DFT results

| crystal | symmetry | system | functional | remark | work function [eV] |
|---|---|---|---|---|---|
| Sc<sub>4</sub>IrCu<sub>2</sub>Zn | R-3m | (10-10) surface, film thickness 4.0 Å | HSE06 | - | 3.07 |
| LaN<sub>2</sub> | C2/c | (010) surface, film thickness 6.1 Å | optPBE-vdW | - | 2.60 |
| La4Zn2In | R-3m | (10-11) surface, 8.9 Å film | PBEsol | - | 2.88 |
| Zr<sub>2</sub>VTe<sub>4</sub> | C2/m | (110) surface, film thickness 11.2 Å | HSE06 | doubtful: this k-mesh is coarse for a metal | 4.45 |
| ScTi<sub>3</sub>In<sub>3</sub> | P6<sub>3</sub>/m | (10-11) surface, film thickness 7.8 Å | PBEsol | - | 3.97 |
| Nb<sub>2</sub>AuC | R3m | (11-20) surface, film thickness 9.4 Å | BLYP | - | 2.83 |
| VCr<sub>5</sub> | Cmmm | (010) surface, film thickness 6.0 Å | LDA | - | 4.56 |
| Mg<sub>2</sub>AuSn | P4/mmm | (110) surface, film thickness 6.9 Å | r²SCAN | - | 4.13 |
| SrCaAg | C2/m | (110) surface, film thickness 12.1 Å | TM | - | 2.56 |
| BaMg<sub>3</sub> | Fm-3m | (110) surface, film thickness 5.5 Å | vdW-DF-cx | - | 1.15 |
| BaAgSb | - | (100) thin film, thickness: approx. 7 Å, indexing: ordered cell, substitution: Cu for outermost Ag | HISS | doubtful: this k-mesh is coarse for a metal | 3.50 |
| Zr<sub>6</sub>PdIn | I4/mmm | (100) surface, film thickness 8.8 Å | PBEsol | - | 3.85 |